When a Zn atom (with a share of the trapped electrons; neighbours O at 2.01, 2.02, 2.20 and 2.35 Å; nearest metal Zn at 2.38 Å; 4.31 Å from the defect) at interstitial H (charge -1; as a hydroxyl; nearest metals Zn at 2.5 Å, Ga at 2.7 Å, Zn at 2.7 Å, In at 2.8 Å and Zn at 2.8 Å) in InGaZnO4 in the amorphous state is calculated with DFT (r2SCAN) (remark: a learned potential made the glass; metals trap two of the electrons, and in HSE06 such forms are almost never as stable as charge +1; includes a lasting rearrangement of the glass), the additional s electron count in the atom's sphere compared with its defect-free value is 0.07.